- WP2 (space group Cmc21), -1.2% biaxial strain in the (001) plane: PET-MAD-S 1.6 (machine-learned potential) energy relative to the unstrained cell 4.773 meV/atom, mean in-plane stress, positive in tension -4.393 GPa
- TiMoCN (space group No. 156), -1.2% (10-10) biaxial strain: PET-OMAD-S (machine-learned potential) energy relative to the unstrained cell 5.745 meV/atom, mean in-plane stress, positive in tension -7.819 GPa